First-principles data

## triclinic Ta4W4TiRu [P-1, No. 2]
LDA results
calculated band gap Eg: 0.0 eV

## NaGaO2 [R-3m], +3% biaxial strain in the (0001) plane, other dimensions held
HSE06 results
calculated band gap Eg: 4.5 eV

## tetragonal NbTi5C3N3 [P4mm, No. 99]
HSE06 results
calculated band gap Eg: 0.0 eV

## SnGe [F-43m], -2.25% biaxial strain in the (110) plane
r²SCAN results
calculated band gap Eg: 0.0 eV